| compound | space group | case | functional | remark | result |
|---|---|---|---|---|---|
| rhombohedral Ca$_{2}$NCl | R-3m, #166 | under +4.5% shear between [1-100] and [11-20] | TPSS | doubtful | hole mass (harmonic mean over directions) 2.227 m_e |
| hexagonal Y$_{3}$AuIn$_{5}$ | P-62m, #189 | - | DFT-r2SCAN | - | elastic constant C33 119.3 GPa; elastic constant C44 52.21 GPa; Poisson's ratio (Hill average) 0.286; longitudinal speed of sound in a polycrystal 3.867 km/s; transverse speed of sound in a polycrystal 2.117 km/s; elastic Debye temperature 241.7 K |